First-principles data

PET-OMat-S (machine-learned potential) gives TiRuIrAl (P4mm, tetragonal) (remark: without LO-TO splitting) a highest Γ-point phonon frequency of 397 cm⁻¹.

MACE-MPA-0+D3(BJ) (machine-learned potential) predicts that Cd2Zn3S3Se2 (R3m) (remark: without LO-TO splitting) has a highest Γ-point phonon frequency of 324 cm⁻¹.

MACE-MPA-0 (machine-learned potential) predicts that TiTaAl$_2$ (Cmmm, orthorhombic) (remark: without LO-TO splitting) has a highest Γ-point phonon frequency of 272 cm⁻¹.

MACE-MPA-0 (machine-learned potential) predicts that Hf3Zr4Ge (Pmm2) (remark: without LO-TO splitting) has a highest Γ-point phonon frequency of 130 cm⁻¹.